transition-state theory on r²SCAN+rVV10 run on amorphous HfO2 surface bearing 6.7 OH groups per nm², reaction O-H* + MoO2Cl2 → O-MoO2Cl* + HCl at a full inhibitor layer of butanethiol (bound by BuSH + OH* → C4H9S* + H2O; 3.3 per nm²), less one molecule per cell,, 1.19 nm² periodic slab, gas held at 10 Pa (remark: not checked against measurements; one patch of a glass that a learned potential made; with estimated vibrations) finished: log10 k_des (k_des in s⁻¹) for the gaseous product at 400 °C = 13.1, log10 of the reactive sticking probability at 400 °C = -0.5
r²SCAN+rVV10 run on wurtzite AlN(0001) film sandwiched between Al-terminated NiAl(001) electrodes under short-circuit conditions, abrupt single-domain model, 8 cation planes across the film, CsCl-type NiAl lattice-matched to the film by strain, polarization pointing toward higher plane numbers (remark: not checked against measurements; the electrode is strained by up to 6.0%) finished: average Bader charge of the cations in cation plane 7 = 2.39 e, average Bader charge of the cations in cation plane 8 = 2.13 e
r²SCAN+rVV10//rev-vdW-DF2 run on SiI3OC(CH3)(CHC(CH3)(O)) on the Si-terminated PtSi(011) surface (b < a < c) (remark: the same calculation in rev-vdW-DF2 missed its lab check on binding energies; a lower, chelated state may have been missed) finished: ΔG_ads (harmonic approximation, 200 °C, 10 Pa) = -1.61 eV, ΔG_ads (harmonic approximation, 300 °C, 10 Pa) = -1.29 eV, ΔG_ads (harmonic approximation, 400 °C, 10 Pa) = -0.96 eV
r²SCAN with HSE06 band edges run on bixbyite In2O3, cerium at the indium position (Ce_In), Wyckoff position 24d, coordinated by 6 O at an average distance of 2.19 Å (remark: a further charge may be stable; not checked against measurements) finished: highest stable charge q = 1 e, lowest value of q among the stable charge states = 0.00 e
LAK on r²SCAN geometries run on β-Ga2O3 (C2/m) with 4.17% Sc occupancy of the Ga sublattice (N_Sc = 1.6×10²¹ cm⁻³), uncharged dopants in a regular array, each next to 6 oxygen atoms, r2SCAN lattice as before doping, mirror-only site symmetry, SOC ignored (remark: not checked against measurements) finished: doped-to-undoped conduction band velocity ratio at the filling level for one electron per dopant, corrected for supercell band folding = 0.99, conduction-band spectral weight after unfolding, at the energy one electron per impurity atom would reach = 97 %, proportion of conduction-band wavefunction weight on Sc sites at EF assuming one electron per dopant = 0.6 %, conduction-band character from the original atom on the dopant site before substitution, at the one-electron-per-dopant Fermi level = 2.1 %
ωB97M-V//ωB97X-D3(BJ) run on gaseous ZnMe(CH2Ph), name: (benzyl)(methyl)zinc finished: vertical ionization potential = 7.95 eV
HSE06-D3(BJ)//r²SCAN+rVV10 run on β-Si3N4(0001) with 6.0 OH and 6.0 NH per nm², carrying the product of Ru(dmbd)(CO)3 → Ru(dmbd)(CO)2* + CO, reaction Ru(dmbd)(CO)2* + H2 → RuH(CO)2(dmbd·H)*, 1.50 nm² of surface per supercell (remark: not checked against measurements; the slab has a lower form) finished: energy change from isolated reactants to adsorbed products, surface annealed = -0.67 eV
r²SCAN+rVV10 run on a free-standing (101) film of 4 cation layers cut from anatase (I41/amd) TiO2, at +2% biaxial strain, bare (remark: not checked against measurements) finished: surface energy γ (mean of both faces, relative to the equally strained crystal) = 0.88 J/m^2, vacuum-level difference ΔE_vac between the two sides (absolute value) = 0.00 eV
ωB97M-V//ωB97X-D3(BJ) run on gaseous HfCl4(PMe3), name: tetrachloro(trimethylphosphine)hafnium finished: rms radius of the hole orbital for vertical ionization = 2.4 Å
r²SCAN+rVV10 run on Si-substituted Al0.75Sc0.25N in the zinc blende structure, 12.5% of cation sites, charge-balanced by empty cation sites (4.17% of cation sites), relaxed lattice parameters and positions (zero stress), one Al28Sc12Si6N48 SQS, no configurational averaging finished: V per cation = 22.32 Å³
RPBE//rev-vdW-DF2 run on reaction Ru(Me-amd)(CO)2* → Ru(Me-amd)(CO)* + CO* on Ru(10-11), Me-amd: N,N'-dimethylacetamidinate (remark: this method puts whole depositions too far uphill; close to its periodic image, so may depend on the cell's size) finished: ΔrE for separately adsorbed species = 0.03 eV
B2GP-PLYP-D3(BJ)//ωB97X-D3(BJ) run on gaseous WCl(OH), name: chloro(hydroxo)tungsten (remark: a ground state's spin is unsure) finished: ΔE_elec (quintet − triplet) = 0.26 eV